When Cs2GeS3 [C2/m, monoclinic] is calculated with r2SCAN+rVV10, the distance to the next valence band is 0.00 eV.

When CsTl2CrCl6 [P21/c, monoclinic] is calculated with r2SCAN+U+rVV10, the magnetisation is 0.12 T.

When NiV(PO4)2 [P21/m, monoclinic] is calculated with r2SCAN+U, the electron mass (along b) is 12 m_e.

We ran r2SCAN shifted to the HSE06 gap on Ca2GaTaO6 [C2/m, monoclinic] and found that its onset of direct absorption at 1 per μm is 6.16 eV, its calculated onset above band gap is 0.44 eV, its onset of direct absorption at 10 per μm is 6.35 eV, its direct absorption at 589 nm is 0.00 per μm and its efficiency of an ideal solar cell 0.5 μm thick by direct absorption is 0.0 %.

When NiTaO4 [P2/c] is calculated with r2SCAN+U, the Curie temperature is 72 K, the mean field temperature is 95 K, the Curie Weiss temperature is 95 K, the magnon bandwidth is 79 meV, the spin wave stiffness is 188 meV Å² and the exchange stiffness is 1.2 pJ/m.

We ran DFT (r2SCAN) on MgV3Ru4 [P4/mmm, tetragonal] and found that its bulk modulus is 197 GPa.

We ran r2SCAN+U on RaMnOsO6 [C2, monoclinic] and found that its hole mass (along a) is 2.5 m_e and its hole mass (along b) is 23 m_e.

When SrRhIrP2 [P3221, trigonal] is calculated with DFT (r2SCAN), the mean Bader basin volume (Sr) is 17.6 Å³, the mean Bader basin volume (Rh) is 17.9 Å³, the mean Bader basin volume (Ir) is 22.9 Å³ and the mean Bader basin volume (P) is 17.0 Å³.

When BaGe2 [P-3m1, trigonal] is calculated with DFT (r2SCAN), the reflectance (450 nm) is 48 %, the reflectance (550 nm) is 45 %, the reflectance (633 nm) is 46 % and the reflectance (650 nm) is 47 %.

When MgNiNpO6 [C2/c, monoclinic] is calculated with r2SCAN+U, the quadrupole coupling size (Ni) is 18.1 MHz and the highest NQR line (Ni) is 9.04 MHz.

When CaV3O7 [Pnma] is calculated with r2SCAN+U shifted to the HSE06 gap, the onset of direct absorption at 1 per μm is 4.06 eV, the calculated onset above band gap is 0.16 eV, the onset of direct absorption at 10 per μm is 4.48 eV, the direct absorption at 589 nm is 0.00 per μm and the efficiency of an ideal solar cell 0.5 μm thick by direct absorption is 0.0 %.

We ran r2SCAN+U on Sr2FeGaO5 [Cmc21] and found that its shear modulus is 50.5 GPa, its Young's modulus is 130 GPa, its Poisson ratio is 0.29, its density is 5.34 g/cm³, its hydrostatic bulk modulus is 100 GPa and its universal anisotropy index is 1.3.

When LaY2Cu [P4/mmm] is calculated with DFT (r2SCAN), the mean Bader basin volume (La) is 39.1 Å³, the mean Bader basin volume (Y) is 22.5 Å³ and the mean Bader basin volume (Cu) is 28.6 Å³.

When YCoNiGe2 [I-4m2] is calculated with r2SCAN + spin-orbit coupling, the orbital moments (spins along c, Co) is 0.052 μB, the orbital moments (spins along c, Ni) is 0.017 μB, the orbital moments (spins along a, Co) is 0.051 μB and the orbital moments (spins along a, Ni) is 0.006 μB.

We ran DFT (r2SCAN) on BaPdZn [P213, cubic] and found that its interband ε2 (0.5 eV) is 80, its interband ε2 (0.75 eV) is 31, its interband ε2 (1 eV) is 14, its interband ε2 (1.25 eV) is 19, its interband ε2 (1.5 eV) is 18 and its interband ε2 (2 eV) is 13.

We ran r2SCAN+U on LiV4OF11 [P1, triclinic] and found that its mean Bader charge (Li) is 0.92 e, its mean Bader charge (V) is 2.11 e, its mean Bader charge (O) is -1.14 e and its mean Bader charge (F) is -0.75 e.